First-principles data

Al1 Cr1 O2 Zr6 [Amm2], 8 GPa by PBEsol+DMFT => theoretical band-gap energy 0.00 eV
Si2 Ti2 V1 [P4/mbm] by WC (remark: doubtful: it includes the strain energy of another functional's geometry) => formation enthalpy -0.75 eV per atom